First-principles data

| Crystal | Space group | System | Method | Result | experiment |
|---|---|---|---|---|---|
| orthorhombic FeNiLiO3 | Imm2 | - | r²SCAN+U | density ρ 5.24 g/cm^3; formation energy ΔEcp relative to the most competing phases 6 meV per atom | - |
| B2SeS2 | Cm | - | r²SCAN+rVV10 | density ρ 2.85 g/cm^3; formation energy ΔEcp relative to the most competing phases 109 meV per atom; E_coh per atom 4.57 eV per atom | - |
| orthorhombic PdCs2Br4 | Cmce | - | r²SCAN+rVV10 | density ρ 4.59 g/cm^3; formation energy ΔEcp relative to the most competing phases -1 meV per atom; E_coh per atom 3.09 eV per atom | - |
| orthorhombic Ir2OsV2Ta3 | Pmm2 | - | r2SCAN | density ρ 16.37 g/cm^3; formation energy ΔEcp relative to the most competing phases 71 meV per atom; E_coh per atom 7.40 eV per atom; electronic DOS g(EF) 0.57 per eV per atom | - |
| Cs2NaYbCl6 | Fm-3m | - | r2SCAN | density ρ 3.68 g/cm^3; formation energy ΔEcp relative to the most competing phases -27 meV per atom; E_coh per atom 3.59 eV per atom | - |
| BaMg4GeAs2 | P63/mmc | - | r²SCAN+rVV10 | density ρ 3.84 g/cm^3; formation energy ΔEcp relative to the most competing phases 9 meV per atom; E_coh per atom 3.30 eV per atom | - |
| tetragonal CoSc2 | I4/mcm | - | r2SCAN | density ρ 4.40 g/cm^3; electronic DOS g(EF) 1.04 per eV per atom | - |
| monoclinic Ba2CuO4H2 | C2/c | - | r²SCAN+rVV10 | density ρ 5.59 g/cm^3; formation energy ΔEcp relative to the most competing phases 28 meV per atom; E_coh per atom 4.66 eV per atom; electronic DOS g(EF) 0.08 per eV per atom | - |
| tetragonal SnHgK2Se4 | I-42m | - | r²SCAN+rVV10 | density ρ 5.28 g/cm^3; formation energy ΔEcp relative to the most competing phases -27 meV per atom; E_coh per atom 2.99 eV per atom | SnHgK2Se4 (tetragonal): density 5.237 g/cm³ (calculated from X-ray cell) |
| orthorhombic Al2NiLaH | Cmcm | nonmagnetic calculation | r2SCAN | density ρ 5.29 g/cm^3; E_coh per atom 4.18 eV per atom; electronic DOS g(EF) 0.25 per eV per atom | - |
| monoclinic Rh3Sb4 | C2/m | - | PBE | density ρ 8.99 g/cm^3; formation energy ΔEcp relative to the most competing phases 44 meV per atom; E_coh per atom 4.41 eV per atom; electronic DOS g(EF) 0.46 per eV per atom | - |
| trigonal Al3PtNi | P-3m1 | - | r2SCAN | density ρ 7.51 g/cm^3; formation energy ΔEcp relative to the most competing phases 20 meV per atom; E_coh per atom 5.06 eV per atom; electronic DOS g(EF) 0.19 per eV per atom | - |
| monoclinic PbBaP2Se6 | Pc | - | r²SCAN+rVV10 | density ρ 5.32 g/cm^3; formation energy ΔEcp relative to the most competing phases 7 meV per atom; E_coh per atom 3.67 eV per atom | - |
| CaHf3O6F2 | P2/c | - | r²SCAN+rVV10 | density ρ 8.27 g/cm^3; E_coh per atom 7.29 eV per atom | - |
| orthorhombic PtPd5Ba5 | Amm2 | - | r2SCAN | density ρ 7.33 g/cm^3; formation energy ΔEcp relative to the most competing phases 44 meV per atom; E_coh per atom 3.92 eV per atom; electronic DOS g(EF) 0.18 per eV per atom | - |
| hexagonal BaRa3O4 | P6_3/mmc | - | r2SCAN | density ρ 8.00 g/cm^3; formation energy ΔEcp relative to the most competing phases 19 meV per atom; E_coh per atom 4.77 eV per atom | - |